Computed values

Compound & Symmetry & Case & Functional & Remark & Result \\
\hline
tetragonal tungsten disilicide & I4/mmm & - & TASK & not checked against measurements & areal ballistic conductance for transport normal to the (001) plane 0.125 ×10¹⁵ S/m²; areal ballistic conductance for transport normal to the (100) plane 0.124 ×10¹⁵ S/m²; areal ballistic conductance for transport normal to the (110) plane 0.127 ×10¹⁵ S/m²; areal ballistic conductance for transport normal to the (101) plane 0.138 ×10¹⁵ S/m²; areal ballistic conductance for transport normal to the (111) plane 0.133 ×10¹⁵ S/m²; mean ballistic G/A, averaged over all planes 0.138 ×10¹⁵ S/m² \\
H_i in a-In-Zn-O (In:Zn = 1:1) & - & - & HSE06 (relaxed in HSE06) & a learned potential made the glass; not checked against measurements & σ of the lowest one-hop proton barrier to another O over sites, charge +1 0.29 eV \\
gas-phase reaction YCp2(NEtMe) → YCp2 + NEtMe & - & - & ωB97M-V//PBE0-D3(BJ) & not checked against measurements & bond dissociation energy at 298 K (as an enthalpy) 355.7 kJ mol⁻¹; Gibbs free energy of reaction at 298 K and 1 bar 295 kJ mol⁻¹; Gibbs free energy of reaction at 500 K and 1 bar 252 kJ mol⁻¹; Gibbs free energy of reaction at 700 K and 1 bar 211 kJ mol⁻¹ \\
the aqueous cleavage of the Si-O bond of Si(NH2)(OH)2-OSiH3 (a cluster model of silicon oxynitride) by water (helped by H3PO4) & - & 3 further explicit waters, etchant at 1 mol/L, associative path & r2SCAN-D4/SMD//B3LYP-D4 & this method missed its lab check; probably overstates the barrier, as another protonated group would leave first & Gibbs free energy barrier at 25 °C (largest rise from the reactants or any preceding minimum, including off-path minima) 59.2 kJ mol⁻¹; log10 of the reaction rate per bond in 1/s from the Eyring equation at 25 °C with 1 M etchant 2.4 \\
Si(001)-(2×1):H surface (termination intact outside the sites involved) & - & band of the Ge-H stretch of GeH2 bonded to two Si (the lower in wavenumber of 2 such; one mode per cell) at the reacting site before the step Cl* + H* → HCl(g) (with both atoms from the first of two neighbouring top atoms that aren't dimerised (SiH-Cl and GeH-H); each site atom also has an outer H), 2.4 nm² surface cell & rev-vdW-DF2 & - & wave number (harmonic) 2003 1/cm \\
the product complex of the gas-phase silylation RhCl3 + Si2H6 → Rh(SiH3)Cl2 + SiH3Cl & - & singlet & ωB97M-V//ωB97X-D3(BJ) & not checked against measurements; a ground state's spin is unsure & ΔH_298 with respect to the isolated reactants -298.9 kJ mol⁻¹ \\
amorphous Si3N4 with 4.3 NH2 and 4.3 NH per nm² & - & reaction [C5H7O2]* + Mo(MeCp)(CO)2(NO) → [C5H7O2]Mo(MeCp)(CO)(NO)* + CO (Mo(MeCp)(CO)2(NO) = dicarbonyl(methylcyclopentadienyl)(nitrosyl)molybdenum) at a full inhibitor layer of acetylacetone (enol) (bound by Hacac + NH2* → C5H7O2* + NH3; 3.4 per nm²), less one molecule per cell,, 1.16 nm² cell, gas at 10 Pa & transition-state theory on r2SCAN+rVV10 & not checked against measurements; its edge-sharing tetrahedra may be unusually reactive; one patch of a glass that a learned potential made; the slab has a lower form; with estimated vibrations & activation energy from the local Arrhenius slope for gaseous product desorption at 250 °C 0.19 eV; log10 of the pre-exponential of the product desorption step in s⁻¹ at 250 °C 13.8; lg(k$_{des}$/s⁻¹) for gaseous product desorption, T = 250 °C 11.9 \\
surface-bound CH$_3$C on the (110) facet of molybdenum & - & supercell area of 1.12 nm² & r2SCAN+rVV10//rev-vdW-DF2 & - & integral formation energy per adsorbate at 8.9 nm⁻², CH$_4$(g)/H$_2$(g) references 1.24 eV; integral formation energy per adsorbate at 9.8 nm⁻², CH$_4$(g)/H$_2$(g) references 1.42 eV; integral formation energy per adsorbate at 10.7 nm⁻², CH$_4$(g)/H$_2$(g) references 1.58 eV \\
bare Ru(0001) & - & reaction [C6H15O3Si]* + Hf(OtBu)4 → OtBu* + [C6H15O3Si]Hf(OtBu)3* (Hf(OtBu)4 = tetrakis(tert-butoxo)hafnium) at a full inhibitor layer of trimethoxy(propyl)silane (bound by Si(nPr)(OMe)3 → SiC6H15O3* + ½ H2; 1.9 per nm²), 1.57 nm² cell, gas at 10 Pa & transition-state theory on optB88-vdW//r2SCAN+rVV10 & not checked against measurements; a structure isn't fully relaxed; from a constrained structure, not a true saddle; with estimated vibrations & log10 of the first-order rate constant for reaction of the adsorbed species, in s⁻¹, at 250 °C -15.9 \\
reaction TaF* + H* → Ta* + HF* on N-terminated ε-TaN(10-11) & - & - & optB88-vdW//rev-vdW-DF2 & the same calculation in rev-vdW-DF2 missed its lab check; freeing the products takes more than this barrier; a reactant or product has no intact minimum & E$_{TS}$ − E$_{IS}$, with the reactants adsorbed separately as the initial state 3.60 eV \\
amorphous phase of InGaZnO$_4$ (270 K/ps quench) & - & Ga atom (bonded to 5 O; 3.32 Å from the defect) at interstitial H (charge -1; as H on metal; nearest metals Ga at 1.6 Å, Zn at 2.5 Å, Zn at 2.8 Å, Ga at 3.1 Å and Ga at 3.2 Å) & r2SCAN meta-GGA & such values missed their lab check; a learned potential made the glass; usually not the lowest form at this charge & ⁷¹Ga quadrupole coupling constant (C_Q) -11.8 MHz; asymmetry parameter of the nuclear quadrupole interaction 0.71 \\
wurtzite AlN containing 16.7 at.% yttrium relative to total cations & - & cell and ions relaxed to zero stress, one Al$_{40}$Y$_8$N$_{48}$ SQS cell, single ferroelectric domain & r2SCAN+rVV10 & not checked against measurements & elastic stiffness coefficient c11 (Voigt notation) 317 GPa; elastic stiffness coefficient c12 (Voigt notation) 140 GPa; elastic stiffness coefficient c13 (Voigt notation) 119 GPa; elastic stiffness coefficient c33 (Voigt notation) 291 GPa; elastic stiffness coefficient c44 (Voigt notation) 96 GPa \\
an isolated pair of neutral Li and Lu atoms & - & lowest electronic state found, relative to the separate atoms & scalar-relativistic r2SCAN & not checked against measurements & interatomic potential energy U(r) at r = 0.125 Å 9027.5 eV; interatomic potential energy U(r) at r = 0.15 Å 6462.8 eV; interatomic potential energy U(r) at r = 0.2 Å 3583.7 eV; interatomic potential energy U(r) at r = 0.25 Å 2162.8 eV; interatomic potential energy U(r) at r = 0.3 Å 1401.4 eV; interatomic potential energy U(r) at r = 0.35 Å 954.9 eV \\
rock-salt magnesia & - & H$_{\mathrm{i}}$ diffusion, path: the lowest for long-range travel, charge -1 & r2SCAN meta-GGA & not checked against measurements & lowest eigenvalue of the saddle-point elastic dipole tensor relative to the orientation-averaged ground state (positive for lattice expansion) -7.2 eV; middle principal value of the elastic dipole difference between the transition state and the orientational average of the ground state, positive for expansion 3.7 eV; highest principal value of the activation elastic dipole tensor (saddle point minus orientation-averaged ground state, positive for expansion) 13.9 eV \\
m-hafnia & - & manganese-on-hafnium substitution (Mn$_{\mathrm{Hf}}$), total magnetic moment 3 μB for q = 0 and 4 μB for q = -1 & DD-r2SCAN & such values missed their lab check & Franck–Condon shift d$_{FC}$ in charge state 0, from the geometry of charge state -1 1.24 eV; Huang–Rhys factor for lattice relaxation after the charge-state change -1 → 0, evaluated in charge state 0 28; 1D effective phonon energy ħΩ, charge 0, 0/-1 CCD 38 meV; Franck–Condon shift d$_{FC}$ in charge state -1, from the geometry of charge state 0 1.41 eV; Huang–Rhys factor for lattice relaxation after the charge-state change 0 → -1, evaluated in charge state -1 34; 1D effective phonon energy ħΩ, charge -1, 0/-1 CCD 37 meV \\
titanium mononitride (TiN) & Fm-3m & interstitial iron atom (Fe$_{\mathrm{i}}$) & optB86b-vdW on r2SCAN geometries & not checked against measurements & impurity formation energy of Fe with μ_Fe = E$_{bulk}$(Fe) 6.31 eV \\
an O vacancy holding one H in amorphous Ga-Zn oxide (Ga:Zn = 1:2) & - & - & DD-PBE0 & a learned potential made the glass; not checked against measurements; leaves out levels buried in the valence band; some of its traps are shallow in r2SCAN, and may ionise in a larger cell & standard deviation over sites of the occupied Kohn-Sham defect level, charge -1 0.43 eV \\
fcc Cu(111) junction with an H areal density of 7.5 × 10¹⁸ m⁻² between the two Cu leads & - & stacking from bottom to top, close-packed rows parallel, leads aligned & r2SCAN + Landauer transport & this method missed its lab check on sharp joins of pure metals; an idealized interface & specific resistance (resistance × area) 0.146 fΩ m²; mean reflection coefficient for electrons 14.0 %; Landauer conductance per unit area 0.9593 ×10¹⁵ S/m² \\
gas-phase dissociation GaCl(OiPr) → Ga(OiPr) + Cl & - & - & B2GP-PLYP-D3(BJ)//ωB97X-D3(BJ) & not checked against measurements & BDE at 0 K 2.13 eV \\
the reaction Ta(N(CH3)2)3* → Ta(N(CH3)2)2* + N(CH3)2* on Al-terminated Al3Ta(110) & - & - & optB88-vdW//rev-vdW-DF2 & the same calculation in rev-vdW-DF2 missed its lab check & activation energy (E$_a$) relative to the adsorbed reactant state 1.01 eV \\
gas-phase reaction Ir(Me-amd)(chd) → Ir(chd) + Me-amd & - & Me-amd: N,N'-dimethylacetamidinato, chd: 1,3-cyclohexadiene & a collision-limit estimate on PBE0-D3(BJ) & not checked against measurements & log10(k∞,max/s⁻¹) at 200 °C -31.0; log10(k∞,max/s⁻¹) at 300 °C -22.0; log10(k∞,max/s⁻¹) at 400 °C -15.6 \\
substrate-free ZrO$_2$ film 3 cation layers thick, cut parallel to the (112) plane of the tetragonal P42/nmc crystal & - & 3.6 x 3.6 x 5.2 Å reference cell for hkl, uncovered surfaces, symmetry kept fixed & HSE06 on r2SCAN+rVV10 geometries & not checked against measurements; keeps its phase only while its symmetry is held & surface energy per unit area (mean of both faces) 1.7 J m-2; energy with respect to the bulk monoclinic (P21/c) phase 1398.5 meV per cation; absolute vacuum-level difference between the two surfaces 0.00 eV \\
an isolated pair of neutral O and Te atoms & - & lowest electronic state found, spin-unrestricted & scalar-relativistic r2SCAN & - & net unpaired electron count at an internuclear distance of 0.5 Å 2; net unpaired electron count at an internuclear distance of 0.6 Å 0.00; net unpaired electron count at an internuclear distance of 0.7 Å 0.00; net unpaired electron count at an internuclear distance of 0.8 Å 0.00; net unpaired electron count at an internuclear distance of 0.9 Å 2; net unpaired electron count at an internuclear distance of 1 Å 2 \\
the gas-phase reaction WF6 + cyclo[CH2SiH2CH2SiH2] → W(CH2SiH2CH2SiH2F)F5 & - & second reactant: a molecular model of a carbosilane ring of two Si; surface modeled: a low-k organosilicate & transition-state theory with Eckart tunneling on PW6B95-D3(BJ)//ωB97X-D3(BJ) & not checked against measurements & log₁₀ of the second-order rate constant (cm³ molecule⁻¹ s⁻¹) in the infinite-pressure limit at 100 °C -34.3; log₁₀ of the second-order rate constant (cm³ molecule⁻¹ s⁻¹) in the infinite-pressure limit at 200 °C -30.2; log₁₀ of the second-order rate constant (cm³ molecule⁻¹ s⁻¹) in the infinite-pressure limit at 300 °C -27.5; log₁₀ of the second-order rate constant (cm³ molecule⁻¹ s⁻¹) in the infinite-pressure limit at 400 °C -25.6 \\
thermal Ir ALD on Ir(111) using CpIr(CO)2 followed by O$_2$ & - & doses: 10 Pa for 2 s then 100 Pa for 10 s, with 5 s purges & a mean-field microkinetic model on optB88-vdW//rev-vdW-DF2 (worse than guessing on published processes) & this model missed its lab check; the precursor already loosens a ligand as it lands; the model has no sink for the precursor's carbon, so any that stays limits growth; no growth of Ir, with solid C favoured; that may be false, as this functional puts deposition too far uphill & net per-cycle Ir growth at 100 °C 0.00 atoms/nm²; net per-cycle Ir growth at 200 °C 0.00 atoms/nm² \\
gaseous Ru(OH) & - & name: hydroxoruthenium & binary-encounter-Bethe (BEB) theory on Hartree-Fock orbitals with an ωB97M-V threshold & not checked against measurements; Hartree-Fock's electronic state may differ from DFT's & total electron-impact ionization cross section at 50 eV 7.99 Å²; total electron-impact ionization cross section at 70 eV 8.42 Å²; total electron-impact ionization cross section at 100 eV 8.31 Å²; total electron-impact ionization cross section at 200 eV 6.86 Å²; total electron-impact ionization cross section at 500 eV 4.18 Å²; total electron-impact ionization cross section at 1000 eV 2.57 Å² \\
P4mm BaTiO$_3$(001) ferroelectric capacitor with RuO$_2$-terminated SrRuO$_3$(001) top and bottom electrodes in short circuit & - & 13-cation-layer film, BaO termination, SrRuO$_3$ (cubic perovskite) strained to the film lattice, abrupt monodomain model & r2SCAN+rVV10 & the same calculation in HSE06 missed its lab check; sensitive to spin & conduction-band offset from the electrode Fermi level (P away from the interface) 0.98 eV; E$_C$ − E$_F$ at the interface that the polarisation points towards 0.43 eV; E$_F$ − E$_V$ at the interface that the polarisation points away from 1.22 eV; hole Schottky barrier height with polarization pointing toward the interface 1.77 eV \\
the reaction Ti(N(CH3)2)Cl2* → Ti(N(CH3)2)Cl* + Cl* on Al-terminated Al3Ti(110) & - & - & r2SCAN+rVV10//rev-vdW-DF2 & the same calculation in rev-vdW-DF2 missed its lab check; may include the slab's own magnetism & activation energy (E$_a$) relative to the adsorbed reactant state 0.31 eV \\
clean (001) face of TiSi$_2$ in the C54 structure & - & F atom (bonded to W, and to Ti of the surface; F-W 2.15 Å, F-surface Ti 1.94 Å) of intact adsorbed WF6, adsorbed at a surface density of 0.64 × 10¹⁴ per cm² & r2SCAN ΔSCF on r2SCAN+rVV10 geometries & not checked against measurements; the thin slab distorts; the surface is metastable, as it has a lower form; at best metastable, as a reacted form is lower & ΔBE(F 1s) vs. F bonded to W in WF$_6$(g) (adsorbate-free surface work function Φ added) -5.07 eV; F 1s BE shift, initial-state part (adsorbate-free surface WF added, reference: F bonded to W in gas-phase WF$_6$) -2.39 eV; screening term in ΔE$_B$(F 1s) relative to W-bound F in WF$_6$(g), with the adsorbate-free work function φ added to the Fermi-referenced E$_B$ -2.68 eV \\
gaseous CoCp(CO) & - & name: carbonyl(cyclopentadienyl)cobalt & r2SCAN-D4//ωB97X-D3(BJ) & not checked against measurements & adiabatic electron affinity (AEA) 1.07 eV; anion VDE 1.54 eV \\
Si$_{0.5}$Ge$_{0.5}$(100)-(2×1) surface, each dimer atom capped by one F & - & etch step (*Si)SiF3 + *Ge-F → *Si + *Ge + SiF4(g) (SiF4 leaving, with a neighbour's F; once the site has reacted with 2 F2), initial bonded neighbors of one Si at the site: F 1.56 Å, F 1.59 Å, F 1.60 Å, Si 2.34 Å, 1.22 nm² slab cell & r2SCAN+rVV10 & one random arrangement of the alloy & silicon-fluorine distance in the transition-state geometry, for the bond that forms 1.67 Å; r(Ge-F) at the TS, bond broken 2.15 Å; Si-Si distance at the transition state, a bond that the reaction breaks 2.73 Å; lower bound on the magnitude of the transition-state imaginary frequency 71 1/cm \\
the gas-phase dissociative electron attachment e⁻ + SO(OH)2 → SO2(OH)⁻ + H & - & parent molecule: sulfurous acid & PBE0-D3(BJ)//ωB97X-D3(BJ) & not checked against measurements & 0 K thermochemical threshold energy 0.48 eV \\